crystal	symmetry	case	functional	remark	electron work function [eV]
NbMnRuIr	F-43m, No. 216	(110) facet, film 8.7 angstroms in thickness	PBEsol	-	4.68
Zr₅NO₂	-	film with its surfaces parallel to the (110) planes, thickness t ≈ 10 Å (ordered-cell indices), Se substitution at the outermost O sites	r2SCAN	-	3.40
MnFe₂Ga	Fm-3m, No. 225	(110) facet, film 4.0 angstroms in thickness	HSE06	not the ground state; doubtful	4.46
Ca₂AuGa	Amm2, No. 38	(010) facet, film 8.2 angstroms in thickness	PBEsol	-	3.09
Fe5PtPdNi3	P4mm	(110) surface, 5.5 Å film	PBEsol	-	4.85
Ce₂Pd₂Pb	P4/mbm, No. 127	(100) facet, film 7.8 angstroms in thickness	HSE06	-	2.77
Rh₄Cu	R-3m, No. 166	(10-11) facet, film 9.2 angstroms in thickness	HSE12s	-	4.73
TiTa₅	P2₁/m, No. 11	(100) facet, film 10.7 angstroms in thickness	HSE06	-	3.85
Ru2Co3	-	(100) film, about 11 Å thick ({211} on the underlying cubic axes), with Cu for the outermost Ru	r2SCAN	doubtful	4.74
Mg₄PdAu₂	R-3m, No. 166	(0001) facet, film 21.9 angstroms in thickness	PBEsol	-	3.47
MgHfZrPd	P4mm	(110) surface, 9.2 Å film	PBEsol	-	3.91
Zr₂NbAg	P4/mmm, No. 123	(110) facet, film 4.8 angstroms in thickness	LDA	-	3.60
Pt₂CuIn₄	R-3m, No. 166	(10-11) facet, film 3.7 angstroms in thickness	PBEsol	-	4.03
MgTi	P4/nmm	(101) surface, 16.4 Å film	rVV10	-	3.73
Sc₄Ag₂ZnGa	R-3m, No. 166	(11-20) facet, film 9.5 angstroms in thickness	HSE06	-	3.80
Sr₂MgPt₂Sn₃	Cm, No. 8	(010) facet, film 8.8 angstroms in thickness	r2SCAN	-	3.70